With GGA-PBE, we obtain for NaV4BiO8 (space group R3m, No. 160) (remark: doubtful) a mean density of states in a window of roughly ±0.4 eV centred on EF of 0.527 states/eV per atom.

Calculations on Mg14SnSb (space group Amm2, No. 38) (+2.4% biaxial strain in the (001) plane, other dimensions held) with GGA-PBEsol yield a mean density of states in a window of roughly ±0.4 eV centred on EF of 0.420 states/eV per atom and an average in-plane stress (tensile positive) of 2.088 GPa.

Calculations on ordered MoS0.5Se1.5 (space group P3m1, No. 156) with PBE+D3(BJ) yield a cell length a of 3.242 angstrom, a c lattice constant of 12.54 angstrom, a crystallographic density Dx of 6.702 g/cm3, a mean distance to the closest neighbouring atom of 2.485 angstrom, a smallest first-neighbour distance of sulfur of 2.412 angstrom and a distance from sulfur to the furthest atom in its first coordination sphere of 2.412 angstrom.

Calculations on ordered HgTe0.5S0.5 (space group Cm, No. 8) with Stillinger-Weber (force field) yield a V/N of 29.0 A^3/atom.

With GGA-PBEsol, we obtain for ordered Hf0.5Zr0.5O2 (space group I-4m2, No. 119) (remark: without LO-TO splitting) a highest optical phonon frequency at Γ of 638 1/cm.

With GGA-PBEsol, we obtain for ordered Hg0.5Zn0.5S (space group P3m1, No. 156) (+1% biaxial strain in the (10-10) plane, other dimensions held) a lowest zone-center optical phonon frequency (negative if imaginary) of 41.59 1/cm.

Calculations on ScGa2In3N6 (space group Cm, No. 8) with PET-MAD-S 1.6 (machine-learned potential) yield a V/N of 13.9 A^3/atom.

With GGA-PBE, we obtain for Li2Nb2O3Se3 (space group R3, No. 146) (remark: doubtful: the gap is so narrow that the bands may be crossed or inverted) a computed minimum vertical band gap of 0.397 eV.

Calculations on WMo3Se8 (space group Pmm2) (+0.75% uniaxial strain along [100]) with rev-vdW-DF2 yield a distance from molybdenum to the furthest atom in its first coordination sphere of 2.545 angstrom and a ⟨ε⊥⟩ of -0.150 %.

With GW (G0W0 from PBE), we obtain for Zn4SeS3 (space group P-43m) (at 15 GPa) a computed minimum vertical band gap of 3.275 eV.

Calculations on LuGa3O6 (space group Cm) (+1.2% biaxial strain in the (010) plane) with GGA-PBE (remark: doubtful) yield a harmonic mean of the directional hole effective masses of 4.648 m_e.

Calculations on Cu3Co3Ni4 (space group P4mm, No. 99) with GGA-PBE yield a mean density of states in a window of roughly ±0.2 eV centred on EF of 0.991 states/eV per atom, a DOS spin polarization near EF of -55.67 % and a largest local spin magnetic moment μ_spin of 1.704 μ_B.